According to WC, Fe7Co (space group Im-3m) has a density of electronic states g(E) within roughly 0.4 eV on either side of the Fermi level of 0.775 states/eV per atom, a spin polarization near E$_F$ of 20.05 % and a highest spin magnetic moment among all atomic sites of 2.420 μB. According to DFT (PBE), a Zr substitutional on Nb (next to 2 As and 4 P) in AsNbPTa (space group Cm, no. 8) (under -0.75% of biaxial strain in the (010) plane (on the ordered crystal's own axes), 16.7% Zr) has a density of electronic states g(E) within roughly 0.4 eV on either side of the Fermi level of 0.287 states/eV per atom. At the r2SCAN meta-GGA level, GeMn$_4$Si$_3$ (space group R3, no. 146) shows a density of electronic states g(E) within roughly 0.4 eV on either side of the Fermi level of 0.377 states/eV per atom, a spin polarization near E$_F$ of -31.60 % and a highest spin magnetic moment among all atomic sites of 2.280 μB. At the DFT (PBEsol) level, a neutral C interstitial in dhcp Pd (space group P6$_3$/mmc, no. 194) (36-atom cell) shows a density of electronic states g(E) within roughly 0.4 eV on either side of the Fermi level of 1.613 states/eV per atom. According to DFT-LDA, neutral Si on the Ge site in GeSi$_7$ (space group R3, no. 146) (32-atom cell) has a density of electronic states g(E) within roughly 0.4 eV on either side of the Fermi level of 0.132 states/eV per atom. According to DFT-LDA, a B substitutional on C (next to 3 Mo and 3 Zr) in C$_4$MoZr$_3$ (space group R-3m, no. 166) (25% B) has a density of electronic states g(E) within roughly 0.4 eV on either side of the Fermi level of 0.264 states/eV per atom. At the DFT (PBEsol) level, a neutral missing C atom (site 3 of 3) in C$_5$Hf$_4$Zr (space group R-3m, no. 166) (30-atom cell) shows a density of electronic states g(E) within roughly 0.4 eV on either side of the Fermi level of 0.148 states/eV per atom. At the DFT (PBEsol) level, MoTi (space group Cmmm, no. 65) shows a density of electronic states g(E) within roughly 0.4 eV on either side of the Fermi level of 1.120 states/eV per atom. According to DFT (PBEsol), a neutral Mo vacancy in Mo6PtAl (space group Pm-3) (32-atom cell) has a density of electronic states g(E) within roughly 0.4 eV on either side of the Fermi level of 0.754 states/eV per atom. According to r2SCAN meta-GGA, a Sb substitutional on Sn in Na$_6$Sn$_2$Zn (space group C2/m, no. 12) (12.5% Sb) has a density of electronic states g(E) within roughly 0.4 eV on either side of the Fermi level of 0.137 states/eV per atom. At the DFT (PBE) level, a Ge substitutional on Si in C11b NbSi$_2$ (1 in 18) shows a density of electronic states g(E) within roughly 0.4 eV on either side of the Fermi level of 0.347 states/eV per atom. According to DFT (PBEsol), a neutral O interstitial in MoP (space group P3m1, no. 156) (under +1.2% of biaxial strain in the (0001) plane, 36-atom cell) has a density of electronic states g(E) within roughly 0.4 eV on either side of the Fermi level of 0.401 states/eV per atom. At the DFT (PBEsol) level, C$_2$Fe$_6$HgZn (space group Fm-3m, no. 225) shows a density of electronic states g(E) within roughly 0.4 eV on either side of the Fermi level of 0.961 states/eV per atom, a spin polarization near E$_F$ of -42.20 % and a highest spin magnetic moment among all atomic sites of 1.532 μB. According to DFT-LDA, a neutral missing N atom in CN$_2$Ti$_3$ (space group P-3m1, no. 164) (24-atom cell) has a density of electronic states g(E) within roughly 0.4 eV on either side of the Fermi level of 0.368 states/eV per atom. At the DFT (PBEsol) level, Ga substituting for Ge in PtPdGeSi (space group Pmn21) (25% Ga) shows a density of electronic states g(E) within roughly 0.4 eV on either side of the Fermi level of 0.247 states/eV per atom. At the r2SCAN meta-GGA level, N$_3$NbTi$_2$ (space group P-1, no. 2) shows a density of electronic states g(E) within roughly 0.4 eV on either side of the Fermi level of 0.406 states/eV per atom. According to DFT (PBEsol), a neutral missing Pd atom (14-fold site) in Al$_2$Pd$_3$ (space group I4/mmm, no. 139) (25-atom cell) has a density of electronic states g(E) within roughly 0.4 eV on either side of the Fermi level of 0.339 states/eV per atom. At the WC level, a Bi substitutional on Si in CaF2-type NiSi$_2$ (1 in 16) shows a density of electronic states g(E) within roughly 0.4 eV on either side of the Fermi level of 0.318 states/eV per atom. At the DFT-LDA level, Cl substituting for C in Ti4C3N (space group Pm-3m) (1 in 12) shows a density of electronic states g(E) within roughly 0.4 eV on either side of the Fermi level of 0.279 states/eV per atom. At the DFT (PBE) level, tetragonal O$_3$RuSr (space group I4/mcm, no. 140) shows a density of electronic states g(E) within roughly 0.4 eV on either side of the Fermi level of 0.524 states/eV per atom, a spin polarization near E$_F$ of -21.79 % and a highest spin magnetic moment among all atomic sites of 0.906 μB. In the lab, O3RuSr (perovskite, Pnma) shows an ordered moment of 1.4 μB (for Ru, neutron diffraction). According to DFT (PBE), TiNbCo4 (space group F-43m) has a density of electronic states g(E) within roughly 0.4 eV on either side of the Fermi level of 1.524 states/eV per atom, a spin polarization near E$_F$ of -12.44 % and a highest spin magnetic moment among all atomic sites of 0.469 μB. According to WC, AuCdLi$_2$ (space group Fm-3m, no. 225) has a density of electronic states g(E) within roughly 0.4 eV on either side of the Fermi level of 0.291 states/eV per atom. According to DFT (PBEsol), Pd4Sb4TeSe3 (space group R3) has a density of electronic states g(E) within roughly 0.4 eV on either side of the Fermi level of 0.411 states/eV per atom and a ΔH$_{mix}$ relative to PdSbSe (P213) and PdSbTe (P213) of 10.02 meV/atom. At the PBE+rVV10L level, a Te substitutional on Sb (site 1 of 4) in AsGa$_5$Sb$_4$ (space group R3m, no. 160) (25% Te) shows a density of electronic states g(E) within roughly 0.4 eV on either side of the Fermi level of 0.271 states/eV per atom. At the rev-vdW-DF2 level, PtSeTe (space group P3m1, no. 156) shows a density of electronic states g(E) within roughly 0.4 eV on either side of the Fermi level of 0.326 states/eV per atom. At the DFT (PBE) level, CTa$_2$ (space group Fd-3m, no. 227) shows a density of electronic states g(E) within roughly 0.4 eV on either side of the Fermi level of 0.672 states/eV per atom. At the PBE+D3(BJ) level, a neutral missing Mo atom (site 1 of 2) in 1T'-MoTe$_2$ (24-atom cell) shows a density of electronic states g(E) within roughly 0.4 eV on either side of the Fermi level of 0.470 states/eV per atom. According to r2SCAN meta-GGA, a neutral missing Mo atom in MoPt$_2$Si$_3$ (space group Pmc2$_1$, no. 26) (24-atom cell) has a density of electronic states g(E) within roughly 0.4 eV on either side of the Fermi level of 0.230 states/eV per atom. At the DFT-LDA level, a Pb substitutional on In (next to 6 In and 6 Ti) in InNTiZr (space group P-6m2, no. 187) (1 in 8) shows a density of electronic states g(E) within roughly 0.4 eV on either side of the Fermi level of 0.549 states/eV per atom. According to rev-vdW-DF2, a Sb substitutional on Se (next to 3 Mo) in MoNbSe$_4$ (space group P-6m2, no. 187) (6.25% Sb) (remark: doubtful) has a density of electronic states g(E) within roughly 0.4 eV on either side of the Fermi level of 0.468 states/eV per atom. According to MS2, PtTe (space group R-3m, no. 166) has a density of electronic states g(E) within roughly 0.4 eV on either side of the Fermi level of 0.442 states/eV per atom. According to DFT (PBEsol), an O substitutional on N (next to 6 Mo) in CrMo$_3$N$_4$ (space group P-6m2, no. 187) (1 in 16) (remark: doubtful) has a density of electronic states g(E) within roughly 0.4 eV on either side of the Fermi level of 0.584 states/eV per atom.